Simulation summary

Task: estimate the PBEsol+D3(BJ) result for the (100) face of CaCu2GeS4 [I-42m] (14.5 Å thick film).
Answer: electron affinity (EA) 3.9 eV

Q: What does r2SCAN+D3(BJ) give for an isolated sheet of CdCl2 [R-3m] (thickness 1 layer)?
A: The electron affinity (EA) is 3.7 eV.

Q: What does r2SCAN give for the (010) face of Ba2BiNbO6 [C2/m] (6.0 Å thick film)?
A: The electron affinity (EA) is 2.1 eV.

Q: What does r2SCAN give for the (001) face of NiSiO3 [C2/c] (9.7 Å thick film) (remark: doubtful: the cells may differ in a second way, such as a distortion that only some of them made, so their differences needn't come from the stated change)?
A: The electron affinity (EA) is 5.2 eV.

Task: estimate the PBEsol result for the (100) surface of Sr4BiTe2Br [I4/mmm] (6.6 Å film).
Answer: electron affinity (EA) 2.6 eV

Q: What does HSE12 give for the (001) face of TlZnCl3 [C2/m] (4.9 Å thick film)?
A: The electron affinity (EA) is 2.3 eV.

Task: estimate the HSE12 result for the (100) face of Sc2InN3 [Pmmn] (9.6 Å thick film).
Answer: electron affinity (EA) 3.3 eV

Q: What does PBEsol give for the (11-20) face of Ca2NCl [P6_3/mmc] (3.6 Å thick film)?
A: The electron affinity (EA) is 1.6 eV.

Q: What does HSE06 give for the (11-20) face of SrHSBr [P6_3mc] (4.7 Å thick film)?
A: The electron affinity (EA) is 2.3 eV.

Q: What does HSEsol give for the (10-10) face of SnHgS2 [P-3m1] (12.6 Å thick film)?
A: The electron affinity (EA) is 5.0 eV.

Q: What does TM give for an isolated sheet of ZrSnS4 [Cm] (layer count 4)?
A: The electron affinity (EA) is 6.1 eV.

Task: estimate the HISS result for the (010) surface of NbVO5 [P21/m] (3.7 Å film).
Answer: electron affinity (EA) 4.2 eV

Q: What does r2SCAN give for the (001) surface of Ca3InN3 [Cmcm] (5.0 Å film)?
A: The electron affinity (EA) is 2.8 eV.

Q: What does r2SCAN give for the (100) face of Rb2MgClBr3 [Immm] (7.5 Å thick film)?
A: The electron affinity (EA) is 1.6 eV.

Q: What does HSE06 give for the (001) surface of TeSe [P212121] (5.6 Å film) (remark: doubtful: this k-mesh is coarse for a metal)?
A: The electron affinity (EA) is 3.4 eV.

Q: What does r2SCAN+rVV10 give for an isolated sheet of BSe [R-3m] (thickness 1 layer)?
A: The electron affinity (EA) is 2.7 eV.

Task: estimate the SCAN+rVV10 result for the (010) face of RbAg2Cl3 [Immm] (8.2 Å thick film).
Answer: electron affinity (EA) 3.4 eV

In experiments on ZnO (P63mc), the electron affinity is 4.3 eV (quoted as conduction band energy).
Task: estimate the PBEsol result for the (100) face of ZnO [I4/m] (8.2 Å thick film).
Answer: electron affinity (EA) 4.2 eV

Q: What does HSE06 give for the (11-20) face of MgZn2N2 [P-3m1] (6.6 Å thick film)?
A: The electron affinity (EA) is 3.3 eV.

Q: What does MGGAC give for an isolated sheet of RhTeBr [P3m1] (layer count 3) (remark: doubtful)?
A: The electron affinity (EA) is 4.2 eV.

Task: estimate the HSE06+D3(BJ) result for a sheet of HBiSe2O6 [Cmc21] (2 layers) (remark: doubtful).
Answer: electron affinity (EA) 2.5 eV

Task: estimate the PBEsol result for the (11-20) surface of MgLuAlO4 [R3m] (6.7 Å film).
Answer: electron affinity (EA) 2.2 eV

Task: estimate the r2SCAN result for the (110) face of LaYS3 [P2_1/m] (10.6 Å thick film).
Answer: electron affinity (EA) 4.2 eV

Task: estimate the LDA result for the (100) face of Zn2GaNO2 [Cmc2_1] (9.6 Å thick film).
Answer: electron affinity (EA) 4.5 eV